Computed values

C22H36N4O12 [P-1] | r2SCAN+rVV10 | electron mass (along a) 2.9 m_e | electron mass (along c) 43 m_e
MnYbSi2O7 [C2] | r2SCAN+U | mean Bader charge (Yb) 2.24 e | mean Bader charge (Mn) 1.93 e | mean Bader charge (Si) 3.32 e | mean Bader charge (O) -1.54 e
Cu3Ni [Imm2] | r2SCAN | field gradient Vzz (Ni) -0.45 ×10²¹ V/m² | field gradient's asymmetry (Ni) 0.31 | quadrupole coupling size (Ni) 1.75 MHz | highest NQR line (Ni) 0.889 MHz
Zn2CdS3 [Cc] | r2SCAN | shear modulus 27.8 GPa | Young's modulus 73.9 GPa | Poisson ratio 0.33 | density 4.40 g/cm³ | hydrostatic bulk modulus 71.7 GPa | universal anisotropy index 0.99
C12H19NO7 [P2_1] | r2SCAN+rVV10 | formation energy -0.42 eV/atom
Tl2SeBr2Cl4 [I4/mmm] | r2SCAN+rVV10 | nearest neighbours (Se–Cl) 2.41 Å | nearest neighbours (Se–Br) 2.57 Å | nearest neighbours (Tl–Br) 3.50 Å
Mg5P8 [C2/m] | HSE06 | calculated least direct gap 1.35 eV | calculated band gap with spin-orbit coupling 1.16 eV
GaCu2Ba2 [Immm] | r2SCAN | wavelength (dip in reflectance) 400 nm | reflectance (dip in reflectance) 42 %
TiV3W2 [P-3m1] | r2SCAN | nearest neighbours (V–V) 2.45 Å | nearest neighbours (V–W) 2.49 Å | nearest neighbours (Ti–V) 2.92 Å
Ga7Ta3 [C2/m] | r2SCAN | calculated band gap with spin-orbit coupling 0.00 eV
BaSr3Sn2 [Pmc21] | r2SCAN | shear modulus 15.9 GPa | Young's modulus 39.7 GPa | Poisson ratio 0.25 | density 4.41 g/cm³ | hydrostatic bulk modulus 26.0 GPa | universal anisotropy index 0.23
AgHfCl6 [C2/m] | r2SCAN+rVV10 shifted to the HSE06 gap | calculated onset above band gap 0.06 eV | onset of direct absorption at 10 per μm 1.53 eV | direct absorption at 589 nm 4.5 per μm | efficiency of an ideal solar cell 0.5 μm thick by direct absorption 29.9 %